BaAg2Zn4 (I4/mmm) / DFT (r2SCAN) / calculated band gap: 0.00 eV
VCo2Pt8 (C2/m) / DFT (r2SCAN) / average net Bader charge per V atom: 1.43 e / average net Bader charge per Co atom: 0.64 e / average net Bader charge per Pt atom: -0.34 e